When iridium thermal ALD on the Ir(111) surface by alternating IrF₆ and CH₃OH pulses (doses: 10 Pa for 2 s then 100 Pa for 10 s, with 5 s purges) is calculated with a mean-field microkinetic model on r2SCAN+rVV10//rev-vdW-DF2 (worse than guessing on published processes) (remark: this model missed its lab check; no growth of Ir; that may be false, as this functional puts deposition too far uphill), the net Ir growth per cycle (200 °C) is 0.00 atoms/nm².